Cd3BeTe4 (Pmn21), (210) surface; r2SCAN+rVV10; surface energy γ: 0.36 J/m^2
Ag1 Ta5 (Cmmm); DFT (r2SCAN); V/N: 18.0 Å^3/atom
Li2 Lu1 N3 Si1 (C2/m); DFT (r2SCAN); formation energy per atom: -1.21 eV/atom
(001)-oriented Ge1 Se2 Si1 Zr2 surface (P4̄m2), slab: large; RPBE; E_ads of CO (RPBE): -0.08 eV
Al1 Cu1 Mg2 Te4 (I4̄), point defect Hᵢ; the study of a defect (r2SCAN+rVV10, against HSE06's band edges); mid-gap defect formation energy in the most favourable chemical-potential limit: 1.55 eV
C18 Cu1 K4 N18 O18 Rb13 (P1); DFT (r2SCAN); depth of the in-gap state of the self-trapped hole: 3.38 eV; self-trapped hole (STH) binding energy: 1.95 eV
Ag7 Cd4 Eu1 In1 S4 Sn3 Te12 (P1); r2SCAN+rVV10; formation energy per atom: -0.37 eV/atom
Al1 Ge1 Re2 (P4mm); DFT (r2SCAN); formation energy per atom: -0.08 eV/atom
Sr2TiGeO6 (P4/mmm); DFT (r2SCAN); calculated density: 5.67 g/cm³; energy of cohesion: 5.88 eV/atom
Cu2 Ni1 O4 (C2/c); r2SCAN+U; V/N: 9.7 Å^3/atom
K3 Na1 O6 Te2 (P3̄); r2SCAN+rVV10; electron density-of-states effective mass: 1.64 m_e; hole DOS mass: 8.14 m_e; closest approach in energy of the next band to the lowest conduction band in the vicinity of the CBM: 1.05 eV; lightest principal electron mass: 0.97 m_e; m*e along the heaviest axis: 1.33 m_e; energy of the lowest opposite-spin conduction state above the conduction band minimum: 0.00 eV
Mo1 O4 Pt1 (P4/n); r2SCAN+U; formation energy per atom: -1.37 eV/atom
indium(II) sulfide (P6₃/mmc); the study of doping limits (r2SCAN+rVV10, against HSE06's band edges); p-type doping limit relative to the valence band maximum: 0.11 eV; CBM energy minus n-type Fermi-level pinning energy: -0.85 eV
BaMgAl (P4/nmm); DFT (r2SCAN); bulk modulus K: 26 GPa
O7 Si2 W1 (P4bm); hybrid DFT (HSE06); theoretical energy band gap: 4.78 eV
Cu2 Zn1 Zr1 (Fm3̄m); DFT (r2SCAN); shear modulus: 50 GPa; elastic modulus (E): 134 GPa
Ac2 O7 Ti2 (Cmc2₁); DFT (r2SCAN); V/N: 13.3 Å^3/atom
Sc5Pt2In4 (Pbam), (100) surface; DFT (r2SCAN); surface energy γ: 1.35 J/m^2
(0001)-oriented Nb3 Ni4 P4 S4 surface (R3m); DFT (r2SCAN); surface energy γ: 0.04 J/m^2
BaUSiO6 (P42/m); DFT (r2SCAN); formation energy per atom: -3.26 eV/atom
Ba3Ta5O15 (P4/mbm), (110) surface; DFT (r2SCAN); Ead (intact CH₄, r2SCAN): -0.14 eV
Co1 Sc1 (Pm3̄m); DFT (r2SCAN); formation energy per atom: -0.29 eV/atom
Gd15 O24 Pb1 (P1); DFT (r2SCAN) (remark: the magnetic order is undecided); maximum magnetic moment on an individual atom: 6.86 μB
Al1 H6 Li1 Na2 (P2₁/c); DFT (r2SCAN); V/N: 9.7 Å^3/atom